Simulation summary

Calculations on tetragonal Sr₂Rh₄PdSn₃ in P-4m2, tetragonal with r2SCAN meta-GGA yield a reflectance (450 nm) of 50 %, a reflectance (550 nm) of 53 %, a reflectance (633 nm) of 52 % and a reflectance (650 nm) of 53 %. Calculations on K2Te3 in Pnma with r2SCAN+rVV10 yield a formation energy of -0.86 eV per atom.